First-principles data

ordered Mo0.5W0.5Se2 (space group P-3m1, no. 164), ε_[11-20] = -1.2%, uniaxial by GFN1-xTB (tight binding) → hole mass (harmonic mean over directions) 0.815 m_e, energy relative to the unstrained cell 1.326 meV/atom, uniaxial stress, positive in tension -1.864 GPa
ordered In0.75Al0.25P0.75As0.25 (space group P3m1, no. 156), uniaxially strained by +1.5% along [0001], zero transverse strain by PBEsol → hole mass (harmonic mean over directions) 0.131 m_e, energy relative to the unstrained cell 2.282 meV/atom, uniaxial stress, positive in tension 1.982 GPa